DFT results

- TiIrPtNi (Pmmm): PBEsol+DMFT long-time d-shell moment in the paramagnet (maximum over sites) 0.184 μ_B, largest instantaneous d-electron local moment 1.565 μ_B, m*/m_band 1.334
- Ti2Te (P63/mmc): PBEsol+DMFT long-time d-shell moment in the paramagnet (maximum over sites) 0.143 μ_B, largest instantaneous d-electron local moment 1.671 μ_B, m*/m_band 1.232
- TiNbAu (P-3m1): PBEsol+DMFT long-time d-shell moment in the paramagnet (maximum over sites) 0.159 μ_B, largest instantaneous d-electron local moment 1.746 μ_B, m*/m_band 1.155
- TlRuBa2O6 (Fm-3m, #225): PBEsol+DMFT (remark: not the ground state) long-time d-shell moment in the paramagnet (maximum over sites) 2.395 μ_B, largest instantaneous d-electron local moment 2.708 μ_B
- AlAuTi (P-62m, #189): PBEsol+DMFT long-time d-shell moment in the paramagnet (maximum over sites) 0.391 μ_B, largest instantaneous d-electron local moment 1.696 μ_B, m*/m_band 1.325
- CoRh3S8 (R-3m): PBEsol+DMFT long-time d-shell moment in the paramagnet (maximum over sites) 0.162 μ_B, largest instantaneous d-electron local moment 1.342 μ_B, m*/m_band 1.074
- MoSi2-type Al2Fe (I4/mmm, #139): PBEsol+DMFT long-time d-shell moment in the paramagnet (maximum over sites) 0.070 μ_B, largest instantaneous d-electron local moment 1.588 μ_B, m*/m_band 1.309
- CrV3Ta2 (R-3m, #166): PBEsol+DMFT long-time d-shell moment in the paramagnet (maximum over sites) 0.103 μ_B, largest instantaneous d-electron local moment 1.980 μ_B, m*/m_band 1.154
- WTiSc (Imma, #74): PBEsol+DMFT long-time d-shell moment in the paramagnet (maximum over sites) 0.298 μ_B, largest instantaneous d-electron local moment 1.654 μ_B, m*/m_band 1.102
- FePb2 (Fmmm): PBEsol+DMFT long-time d-shell moment in the paramagnet (maximum over sites) 2.073 μ_B, largest instantaneous d-electron local moment 2.457 μ_B
- Ru2Ti2C3 (C2/m, #12): PBEsol+DMFT long-time d-shell moment in the paramagnet (maximum over sites) 0.119 μ_B, largest instantaneous d-electron local moment 1.549 μ_B, m*/m_band 1.122
- RuAg2Br6 (Fm-3m, #225), using the K2RuBr6 cell parameters: PBEsol+DMFT long-time d-shell moment in the paramagnet (maximum over sites) 1.711 μ_B, largest instantaneous d-electron local moment 2.125 μ_B
- Co3PtN (Pm-3m): PBEsol+DMFT long-time d-shell moment in the paramagnet (maximum over sites) 0.890 μ_B, largest instantaneous d-electron local moment 1.652 μ_B, m*/m_band 2.422
- IrTiP (F-43m, #216): PBEsol+DMFT long-time d-shell moment in the paramagnet (maximum over sites) 0.011 μ_B, largest instantaneous d-electron local moment 1.537 μ_B
- Ir5Fe (Cmmm, #65), uniaxial [100] strain of +1.2%: PBEsol+DMFT long-time d-shell moment in the paramagnet (maximum over sites) 1.335 μ_B, largest instantaneous d-electron local moment 2.233 μ_B, m*/m_band 1.632
- HfMoSe2Te2 (P3m1): PBEsol+DMFT long-time d-shell moment in the paramagnet (maximum over sites) 0.395 μ_B, largest instantaneous d-electron local moment 1.927 μ_B, m*/m_band 1.138
- PbNi2Sn2O7 (I4/mmm), on the lattice of BaNi2Sn2O7: PBEsol+DMFT long-time d-shell moment in the paramagnet (maximum over sites) 1.889 μ_B, largest instantaneous d-electron local moment 1.918 μ_B
- MnMgSi (P4/nmm, #129): PBEsol+DMFT (remark: not the ground state) long-time d-shell moment in the paramagnet (maximum over sites) 1.982 μ_B, largest instantaneous d-electron local moment 2.623 μ_B
- Ru2Si (Fm-3m), at 8 GPa: PBEsol+DMFT long-time d-shell moment in the paramagnet (maximum over sites) 0.176 μ_B, largest instantaneous d-electron local moment 1.496 μ_B, m*/m_band 1.248
- Bi2Mn2Ba (I4/mmm, #139), at 2 GPa: PBEsol+DMFT long-time d-shell moment in the paramagnet (maximum over sites) 4.684 μ_B, largest instantaneous d-electron local moment 4.721 μ_B
- CoNbTi4 (P4/mmm, #123), under +2.25% shear between [001] and [100]: PBEsol+DMFT long-time d-shell moment in the paramagnet (maximum over sites) 0.313 μ_B, largest instantaneous d-electron local moment 1.782 μ_B, m*/m_band 1.265
- FeBiB2O6 (R-3, #148), using the YFeB2O6 cell parameters: PBEsol+DMFT long-time d-shell moment in the paramagnet (maximum over sites) 4.706 μ_B, largest instantaneous d-electron local moment 4.733 μ_B
- Ti3CN2 (Cm, #8): PBEsol+DMFT long-time d-shell moment in the paramagnet (maximum over sites) 0.181 μ_B, largest instantaneous d-electron local moment 1.481 μ_B, m*/m_band 1.216
- Ti4N3O (Cmmm): PBEsol+DMFT long-time d-shell moment in the paramagnet (maximum over sites) 0.103 μ_B, largest instantaneous d-electron local moment 1.453 μ_B, m*/m_band 1.212
- AlCr2B2 (Cmmm, #65): PBEsol+DMFT long-time d-shell moment in the paramagnet (maximum over sites) 0.230 μ_B, largest instantaneous d-electron local moment 1.879 μ_B, m*/m_band 1.296
- hexagonal Mn3Ge (P63/mmc), +0.8% biaxial strain in the (0001) plane: PBEsol+DMFT long-time d-shell moment in the paramagnet (maximum over sites) 3.164 μ_B, largest instantaneous d-electron local moment 3.421 μ_B
- VHf2Se4Te2 (P3m1, #156): PBEsol+DMFT long-time d-shell moment in the paramagnet (maximum over sites) 1.434 μ_B, largest instantaneous d-electron local moment 2.230 μ_B, m*/m_band 2.478
- ScCo3B2 (P6/mmm), +2% uniaxial strain along [11-20]: PBEsol+DMFT long-time d-shell moment in the paramagnet (maximum over sites) 0.143 μ_B, largest instantaneous d-electron local moment 1.411 μ_B, m*/m_band 1.307
- HfTa2NbC4 (Pmm2): PBEsol+DMFT long-time d-shell moment in the paramagnet (maximum over sites) 0.075 μ_B, largest instantaneous d-electron local moment 1.655 μ_B, m*/m_band 1.020
- CoPS (Pmn21): PBEsol+DMFT long-time d-shell moment in the paramagnet (maximum over sites) 0.000 μ_B, largest instantaneous d-electron local moment 1.306 μ_B
- Au5Mn (P-62m, #189), under +6.75% shear between [0001] and [1-100]: PBEsol+DMFT long-time d-shell moment in the paramagnet (maximum over sites) 3.943 μ_B, largest instantaneous d-electron local moment 4.019 μ_B
- GaNb2TiC3 (R3m, #160): PBEsol+DMFT long-time d-shell moment in the paramagnet (maximum over sites) 0.170 μ_B, largest instantaneous d-electron local moment 1.696 μ_B, m*/m_band 1.121